DFT results

compound  system  method  remark  result
dissociation of adsorbed SiH4 into SiH3* and H* on Si-terminated Mo3Si(110) bearing 3.7 PF3 per nm²  slab cell with a surface area of 1.35 nm²  r2SCAN+rVV10//rev-vdW-DF2  not checked against measurements; the layer rearranges into a higher form than its reference, and a lower one may exist  reaction energy for separately adsorbed reactants and products 0.22 eV
a-InGaZnO4  reaction Zn-O + HBr → Zn-Br + H-O of one molecule with one Zn-O bond, at one 1.97 Å bond picked for a low product, with the attacked Zn bonded to 4 O, and the leaving O to 2 Zn and 2 In at angles of 84°, 113° and 166° to the bond  r2SCAN+rVV10  this method missed its lab check on reaction energies; a learned potential made the glass; other bonds change too; the search is unsure in glasses with a metal; the molecule falls apart with no barrier; the attacked bond doesn't fully break  ΔE_r with respect to the isolated gas molecule and the empty glass host (exothermic if < 0) -0.96 eV
O dangling bond (backed by two Hf) with F in place of the O near the interface of amorphous HfO2 on monolayer WS2  a-HfO2 side of interface 2, d = 1.4 Å  HISS  one site in one model; not checked against measurements  passivation reaction energy (negative if exothermic) exchanging atoms with F2 molecules and O2 molecules (Fermi level at mid-gap of monolayer WS2) -2.73 eV
rhombohedral BTO  copper substituting for titanium (CuTi)  DD-RSH-CAM  this charge state isn't settled  minimum Cu–O interatomic distance in charge state +1 1.94 Å; displacement of Cu from the lattice site in charge state +1 0.30 Å